{"compound": "amorphous InGaZnO4 of low density (5.24 g/cm³)", "system": "In atom (bonded to 5 O at 2.01 to 2.23 Å), defect-free, quenched sample 3", "method": "LAK on r²SCAN geometries", "remark": "such values missed their lab check, which had only other elements; a learned potential made the glass", "QCC C_Q for In-115 [MHz]": -350}